First-principles data

With r2SCAN + spin-orbit coupling, we obtain for CoNi2 (C2/c) an orbital moments (spins along [1 0 0.68], Co) of 0.079 μB.
With r2SCAN + spin-orbit coupling, we obtain for NiTeSe4 (C2/m) an orbital moments (spins along [0.31 0.01 1], Ni) of 0.024 μB and an orbital moments (spins along [1 0.10 −0.69], Ni) of 0.025 μB.
With r2SCAN + spin-orbit coupling, we obtain for Zr4V4Ni3Ru (Amm2) an orbital moments (spins along c, Ru) of 0.005 μB.
Calculations on MnPt9Sb2 (P4/mmm) with r2SCAN + spin-orbit coupling yield an orbital moments (spins along c, Mn) of 0.030 μB, an orbital moments (spins along c, Sb) of 0.000 μB, an orbital moments (spins along a, Mn) of 0.028 μB and an orbital moments (spins along a, Sb) of 0.003 μB.
Calculations on NiPd5P (P4/mmm) with r2SCAN + spin-orbit coupling yield an orbital moments (spins along b, Ni) of 0.084 μB and an orbital moments (spins along c, Ni) of 0.086 μB.
Calculations on ScCoGa (C2/m) with r2SCAN + spin-orbit coupling yield an orbital moments (spins along [3 0 −2], Sc) of -0.004 μB and an orbital moments (spins along [3 0 −2], Co) of 0.064 μB.
Calculations on YFe2Al (Pmma) with r2SCAN + spin-orbit coupling yield an orbital moments (spins along c, Al) of -0.001 μB, an orbital moments (spins along a, Y) of -0.004 μB and an orbital moments (spins along a, Al) of -0.003 μB.
With r2SCAN + spin-orbit coupling, we obtain for MnCuAl2 (P4/mmm) an orbital moments (spins along c, Mn) of 0.015 μB and an orbital moments (spins along a, Mn) of 0.016 μB.
Calculations on MgMnBr6 (P-31m) with r2SCAN + spin-orbit coupling yield an orbital moments (spins along c, Br) of 0.013 μB and an orbital moments (spins along [210], Br) of 0.011 μB.
Calculations on FeNiPt2 (P4/mmm) with r2SCAN + spin-orbit coupling yield an orbital moments (spins along c, Fe) of 0.071 μB, an orbital moments (spins along c, Pt) of 0.077 μB, an orbital moments (spins along a, Fe) of 0.072 μB, an orbital moments (spins along a, Ni) of 0.056 μB and an orbital moments (spins along a, Pt) of 0.094 μB.
Calculations on La3Co4Ga4 (I-43m) with r2SCAN + spin-orbit coupling yield an orbital moments (spins along [1 0 −1], La) of -0.001 μB and an orbital moments (spins along [101], La) of 0.004 μB.
With r2SCAN + spin-orbit coupling, we obtain for HfMnGa5 (P4/mmm) an orbital moments (spins along c, Mn) of 0.023 μB and an orbital moments (spins along a, Mn) of 0.038 μB.